Calculated properties

r2SCAN gives Pt on Si's site next to interstitial C in diamond cubic Si in Fd-3m (net spin 0 μB at charge 0 and 1 μB at charge -1, in a metastable form at charge 0) (remark: the same atoms are lower as another defect; a lower electronic state was found; the carrier changes its orbital on the way; from an extrapolated curve; such barriers missed their lab check, and real ones can be far lower) a classical electron trapping barrier from configuration-coordinate potential energy curves, defect charge 0 before capture of 0.00 eV.

DD-r2SCAN gives the germanium-germanium pair (GeSi–GeSi) in β-Si3N4 (net spin 0 μB at charge 0 and 1 μB at charge -1) (remark: one charge is never the lowest (negative U); the pair isn't bound at some charges; the carrier changes its orbital on the way; from an extrapolated curve; such barriers missed their lab check, and real ones can be far lower) a classical electron trapping barrier from configuration-coordinate potential energy curves, defect charge 0 before capture of 0.11 eV and an electron capture barrier from Marcus theory (initial charge state 0) of 0.12 eV.